Calculated properties

At the hybrid DFT (HSE06) level, wurtzite Al0.67Sc0.33N with In on 8.33% of the cation sites (stress-free, one quasi-random Al28Sc16In4N48 cell) (remark: this method missed its lab check) shows a theoretical bandgap (counting any defect levels) of 4.33 eV.
At the DFT (r2SCAN) level, the point defect Y_Si in zincblende Si₀.₅Ge₀.₅ (F-43m, #216) (ordered alloy, ground-state structure in each charge state) (remark: not checked against measurements) shows a lowest principal elastic dipole moment at charge +1 and EF = Ev (positive sign: defect expands the lattice) of 3.6 eV, a second-largest principal value of the elastic dipole tensor Pij at q = +1 with the Fermi level at the valence band edge (positive sign for expansion) of 6.8 eV and a maximum eigenvalue of the elastic dipole tensor Pij for q = +1 and EF = E_VBM (positive = expansive) of 12.2 eV.
At the DFT (r2SCAN) level, the point defect Sb_Be in α-BeO (charge state +1) shows a smallest eigenvalue of the on-site force-constant matrix of Sb of 23.8 eV/Å², an on-site force constant of Sb along the intermediate principal axis of 25.0 eV/Å² and a Sb self-force constant along the stiffest principal axis of 25.0 eV/Å².
At the r²SCAN+rVV10 level, Ni(EtCp)2 adsorbed on bare Cu(111) (coverage 0.67 per nm², intact) (remark: at best metastable, as a reacted form is lower in r2SCAN+rVV10) shows a shortest bond from adsorbate C to surface Cu of 2.42 Å, a largest adsorption-induced change in Ni-C bond length of -0.028 Å and a largest change in C-C bond length on adsorption of 0.015 Å.
According to HSE06 on r²SCAN geometries, an O atom (bonded to 2 In, 1 Ga and 1 Zn at 1.84 to 2.28 Å) in amorphous 5:1:3 indium-gallium-zinc oxide (no defects, quench #1) (remark: such values missed their lab check; a learned potential made the glass) has a ¹⁷O QCC (C_Q) of 2.01 MHz.
At the HSE06-D3(BJ)//r²SCAN+rVV10 level, the reaction O-H* + O-BCl2* → (O)2BCl* + HCl (later ligand exchange; following O-H* + BCl3 → O-BCl2* + HCl; the grafted B is bonded to one O of the surface) on alpha-cristobalite SiO₂ (101) surface, single silanol coverage 4.9 /nm² (1.63 nm² slab cell) (remark: r2SCAN+rVV10 missed its lab check on barriers) shows an activation energy of 0.85 eV and a backward barrier from the adsorbed products of 0.71 eV.
According to transition-state theory on r²SCAN+rVV10, the etch step (*N)2(*NH)SiH + HF(g) + H2O(g) → (*N)2(*NH)SiF + H2(g) + H2O(g) (HF replacing H, with H2O as the proton's relay) on β-Si3N4(0001) with 6.0 Si-H and 6.0 NH per nm² (lateral cell area of 1.50 nm²) (remark: this method missed its lab check on barriers) has a log10 of the rate constant (s⁻¹) from the adsorbed state at 25 °C of -13.6, a log10 of the rate constant (s⁻¹) from the adsorbed state at 250 °C of -2.8 and a log10 of the rate constant (s⁻¹) from the adsorbed state at 600 °C of 2.9.
According to HSE06 ΔSCF on r²SCAN+rVV10 geometries, a surface O atom (bonded to Ga, and to C of the adsorbate; 0.4 Å above the adsorbate-free surface's top heavy atom) beside intact adsorbed CO2 on bare amorphous InGaZnO4 (coverage 0.86 per nm²) (remark: its lab check passed, but had no case like this; one small patch, and a learned potential made the glass; a bond of the surface opens) has a binding energy Eb of the oxygen 1s level with respect to the vacuum level of the surface without adsorbates (calibrated to one measured line) of 538.08 eV and a ΔEB(O 1s) relative to the substrate line of 2.04 eV.
At the r²SCAN+rVV10 level, a 4-atom Al cluster on bare α-Al2O3(0001) (lowest form found, unreacted with the surface) (remark: this method missed its lab check) shows an average adatom–adatom binding energy per atom of the cluster, isolated-adatom reference (positive = attractive) of 0.29 eV, a binding energy of one atom to the rest of the adsorbed cluster, relative to an isolated adatom (positive if bound) of 0.54 eV, an energy per atom relative to the bulk metal of 0.56 eV, an average binding energy per atom of the supported cluster, free-atom reference (positive = bound) of 3.18 eV and an E_frag (2 + 2 atoms, fragments adsorbed) of 1.64 eV.
At the hybrid DFT (HSE06) level, wurtzite Zn0.67Mg0.33O with Al on 4.17% of the cation sites and compensating vacancies on 2.08% of the cation sites (stress-free, one quasi-random Zn29Mg16Al2O48 cell) (remark: not checked against measurements) shows a vL along c at constant D of 6.78 km s⁻¹.
At the binary-encounter-Bethe (BEB) theory on Hartree-Fock orbitals with an ωB97M-V threshold level, gaseous Ru(Me-amd)(CO)2 (name: dicarbonyl(N,N'-dimethylacetamidinato)ruthenium) (remark: not checked against measurements; Hartree-Fock's electronic state may differ from DFT's) shows a 50 eV total electron ionisation (EI) cross-section of 22.0 Å², a 70 eV total electron ionisation (EI) cross-section of 23.9 Å², a 100 eV total electron ionisation (EI) cross-section of 23.9 Å², a 200 eV total electron ionisation (EI) cross-section of 19.7 Å², a 500 eV total electron ionisation (EI) cross-section of 12.0 Å² and a 1000 eV total electron ionisation (EI) cross-section of 7.34 Å².
According to ωB97M-V/SMD//B3LYP-D4, the transformation of NH₃ plus Si(NH₂)₃(NHSiH₃) into SiH₃(NH₂) plus Si(NH₂)₄ under aqueous conditions (1 M undissociated species in pure water, implicit solvent only) (remark: checked against only a few measurements) has a ΔrG(25 °C) of 11.3 kJ/mol and an electronic reaction energy of 17.7 kJ/mol.